DFT results

With r²SCAN-D4/SMD//B3LYP-D4, we obtain for Si-Si cleavage by OH⁻(aq) in silicon modeled as the SiH<sub>3</sub>-SiH<sub>3</sub> cluster (3 additional explicit water molecules, 1 M etchant, associative mechanism) (remark: this method missed its lab check) a relative Gibbs energy of the pre-reactive complex (25 °C, separated reactants as zero) of 27.9 kJ/mol, an activation free energy from the separated reactants to the first transition state (Si–O bond formation) at 25 °C of 49.5 kJ/mol, a ΔG for forming the first intermediate, an adduct, from the separate reactants at 25 °C of 37.0 kJ/mol, a ΔG(TS2, Si–Si cleavage) vs. separated reactants at 25 °C of 44.5 kJ/mol, a free energy of intermediate 2, with the bond cleaved and a new group on the centre, relative to the isolated reactants at 25 °C of 26.5 kJ/mol and a Gibbs free energy of TS3 (H transfer) relative to the separated reactants at 25 °C of 21.6 kJ/mol.
With harmonic transition-state theory on RPBE//rev-vdW-DF2, we obtain for the reaction TiCpCl3* → TiCpCl2* + Cl* on Si-terminated C54-TiSi2(111) precovered with 18.4 Si per nm² (cell cross-section 1.36 nm^2) (remark: the surface itself rearranges; the layer rearranges into a lower form than its reference; an adsorbed state may be short-lived; the layer is metastable; only an estimate, as no saddle converged; may be too fast, as any rise to the separated fragments isn't counted; a reactant or product has no intact minimum) a log10 of the reverse rate constant in s⁻¹ at 300 °C, per site at unit coverages of 2.2.
Calculations on a dangling bond on a Si atom with two Si-Ge bonds and one Si-O bond near the interface of a HfO<sub>2</sub>/SiO<sub>2</sub> gate stack on Si<sub>0.75</sub>Ge<sub>0.25</sub>(001) pseudomorphically strained to Si (0.4 Å into the Si0.75Ge0.25 from interface 4, the lower (001) face of Si0.75Ge0.25 against SiO2, total charge 0, reaction: among the atoms of Si-H + HCl, a step that breaks Si-H, O-H and Hf-Cl and forms Si-Cl and H-H) with HSE06 + transition-state theory with a kT/h prefactor (remark: one path at one site in one model; a more direct path may be much lower; not checked against measurements) yield a log10 of the forward rate constant (s⁻¹) from the ZPE-corrected barrier at 125 °C of -14.1 and a log10 of the forward rate constant (s⁻¹) from the ZPE-corrected barrier at 400 °C of -2.9.
Calculations on the isolated neutral H–I diatomic system (lowest electronic state found, head-on collision, vs. center-of-mass energy) with scalar-relativistic ωB97M-V (remark: not checked against measurements) yield a distance of closest approach at 1000 eV of 0.2083 angstrom and a distance of closest approach at 3000 eV of 0.1112 angstrom.